DFT results

the Zr3Ni (010) surface (Cmcm) (spin-unpolarized) was studied in r²SCAN, where its work function equals 3.97 eV.

Within r2SCAN+U, scaled to measurement, La2MgSnO6 (P2_1/c) is found to have a Mn²⁺ emission energy (r2SCAN+U) of 1.73 eV.

LiMg4Zn2AlO8 (I4/mmm) was studied in r2SCAN+rVV10, where its formation enthalpy equals -2.65 eV per atom.

Within r²SCAN, Zr4TcPd11 (I4/mmm) is found to have a G of 82 GPa and a tensile modulus of 214 GPa.

Zr2N2Po (P2_1/m) was studied in r²SCAN, where its crystal density equals 7.29 g/cm3, its E_hull (compound itself excluded from the hull) equals 22 meV per atom and its cohesive energy (E_coh) equals 6.17 eV per atom.

Within HSE06, Ba2Cu2ThSe5 (C2/m) is found to have a theoretical E_gap of 1.57 eV.

Within r²SCAN, α-hafnium nitride bromide is found to have a formation enthalpy of -1.91 eV per atom.

KThMg2P2N (P4/nmm) was studied in HSE06, where its theoretical E_gap equals 2.10 eV.

In2SnBi (P4mm) was studied in r2SCAN+rVV10, where its net magnetization equals 0.00 Bohr magnetons per atom.

BaScSn (P4/nmm) was studied in r2SCAN+rVV10, where its net magnetization equals 0.00 Bohr magnetons per atom.

Within r2SCAN, against HSE06's band edges, a vacant oxygen site (VO) in Hf3SnO8 (P-1) is found to have a depth of the V_O donor level below the conduction band edge of 2.30 eV and an ionisation energy of the defect's deepest level with respect to the closer band edge of 2.30 eV.

Within HSE06, BaSm2ZnSe5 (I4/mcm) (remark: 4f levels left out) is found to have a theoretical E_gap of 1.35 eV.

Tl3Cu7Mg16Al6Se32 (P-42m) was studied in r2SCANh, where its net magnetization equals 0.00 Bohr magnetons per atom.

Within DD-r2SCANH, LiSiB6 (Cmce) is found to have a DD-r2SCANH minimum direct gap minus fundamental gap of 0.58 eV.

Within r²SCAN, Ti2RuO6 (Pmma) is found to have a formation enthalpy of -2.59 eV per atom.

Within r²SCAN, YScO3 (yttrium orthoscandate) (R-3) is found to have a crystal density of 4.63 g/cm3 and a cohesive energy (E_coh) of 7.14 eV per atom. In the lab, YScO3 (perovskite, Pnma) shows a density of 4.931 g/cm³ (from unit-cell volume).